monoclinic Na(NH3)I in P21/m, no. 11
functional: r2SCAN+rVV10
hole mass 21° off [10−1]: 0.74 m_0
b-axis hole effective mass: 2.6 m_0
hole mass 5° off [101]: 3.0 m_0